DFT results

When Pt2Ni2GeSi3 in Pm (+1.5% uniaxial strain along [100]) is calculated with PBE, the maximum distance from Ni to its first-shell neighbors is 2.902 Å and the average Poisson strain is -0.492 %. When NiCu7 in Cmmm (at 16 GPa) is calculated with PBE, the maximum distance from Ni to its first-shell neighbors is 2.495 Å and the (V − V0)/V0 is -8.405 %.